Simulation summary

Sb₂PBi (#122) / PET-OMAD-S (machine-learned potential) / E_form: 0.19 eV/atom
BaLaMn₂S₅ (#123), +1.5% biaxial strain in (001), no Poisson relaxation / vdW-DF-cx / N(E) within ~0.2 eV of E_F: 0.297 states/eV per atom / spin polarization near E_F: 11.96 % / maximum spin magnetic moment on a single atom: 3.940 Bohr magnetons
AgCrTe2 (Cm) / LAK (remark: not the ground state; doubtful: it includes the strain energy of another functional's geometry) / E_form: -0.25 eV/atom
Bi₂S₂Te (#71) / r²SCAN (remark: doubtful) / m_h* (harmonic average over directions): 0.248 m₀
Sc2AuAl (P4/mmm), on the lattice of Sc2AuIn / PET-MAD-S 1.6 (machine-learned potential) / elastic constant C44: 46.14 GPa / Hill-averaged Poisson ratio: 0.282 / polycrystalline longitudinal sound velocity: 4.192 km s⁻¹ / polycrystalline shear wave velocity: 2.309 km s⁻¹ / θ_D from elastic constants: 277.9 K
Zn₆SSeTe₄ (#8) / PBEsol / isotropic shear modulus μ (Hill approximation): 17.14 GPa / aggregate Young's modulus Y (VRH): 44.25 GPa / Hill-averaged Poisson ratio: 0.291 / polycrystalline longitudinal sound velocity: 3.289 km s⁻¹ / polycrystalline shear wave velocity: 1.785 km s⁻¹
InSb2Al2P5 (C2221) / SevenNet-0 (machine-learned potential) / volume per atom: 24.8 Å^3/atom
BaTiSe₃ (barium titanium selenide) (#194) / PET-OMat-S (machine-learned potential) / E_form: -1.49 eV/atom
TaSiGe (#151), -1.6% [0001] uniaxial strain / HSE06 / theoretical band-gap energy: 0.00 eV; vs measured: unstrained TaSiGe (phase not stated): band gap 0 eV (metallic, no gap)
SrSnTeO₆ (#149) / HSE06 / effective mass of electrons: 0.42 m₀
RbKPb₂Sb₂ (#156) / HSE06 / E_form: -0.36 eV/atom
La₅Pb₂O₁₂ (#12) / r2SCAN+rVV10 / E_form: -2.78 eV/atom
TiW₂CrN₄ (#156), under biaxial strain of -3.6% in the (0001) plane / r²SCAN / theoretical band-gap energy: 0.00 eV
Sc₂Pd₂Pb (#127), under biaxial strain of +3% in the (110) plane / PET-OMAD-S (machine-learned potential) / volume per atom: 19.6 Å^3/atom
KRuO₃ (#11) / TPSS (remark: doubtful: it includes the strain energy of another functional's geometry) / E_form: -1.19 eV/atom
VMoS2Te2 (R3m) / rev-vdW-DF2 / N(E) within ~0.2 eV of E_F: 0.326 states/eV per atom / spin polarization near E_F: -63.11 % / maximum spin magnetic moment on a single atom: 0.674 Bohr magnetons
Y₂Pt₂In (#127), under biaxial strain of +1.5% in the (001) plane / HSE06 / volume per atom: 22.3 Å^3/atom
Cd₄SSeTe₂ (#115) / PBEsol / lowest ω_opt(Γ) (< 0 if imaginary): 29.02 cm⁻¹
Hf6InGaN (P3m1) / HSE06 / N(E) within ~0.2 eV of E_F: 0.627 states/eV per atom
LaPtIn₄Ga₂ (#123), under biaxial strain of +3% in the (001) plane / vdW-DF-C09 / N(E) within ~0.2 eV of E_F: 0.355 states/eV per atom
SnGeSi3 (Imm2) / PBEsol / volume per atom: 23.1 Å^3/atom
V₃WCo₂Ge₃ (#38) / SevenNet-l3i5 (machine-learned potential) (remark: doubtful: it relaxed to a cell whose proportions differ from the given one's by over 8%) / volume per atom: 13.7 Å^3/atom
Na₂IrF₆ (sodium hexafluoroiridate(IV)) (#162), P = 10 GPa / PBEsol+SOC / maximum spin magnetic moment on a single atom: 0.215 Bohr magnetons / largest magnitude of the atomic orbital moment μ_L: 0.353 Bohr magnetons
UMo₆S₈ (#148), under biaxial strain of +2% in the (101̄0) plane / PBEsol+D3(BJ)-ATM (remark: doubtful: the result may have an error that comes from the set-up or the analysis) / maximum spin magnetic moment on a single atom: 2.045 Bohr magnetons